Computed values

With r2SCAN+rVV10, we obtain for the short-circuited TaN(111)/Pca2_1-Hf₀.₅Zr₀.₅O₂(001)/TaN(111) heterostructure with each electrode terminated by its Ta plane (8 cation monolayers, chemically ordered, rocksalt TaN epitaxially strained to the ferroelectric, atomically sharp interfaces, monodomain, P referenced to the Fm-3m fluorite phase) (remark: not checked against measurements; an electrode reconstructed) an out-of-plane polarisation at the film centre normalised to the bulk value of 112 %.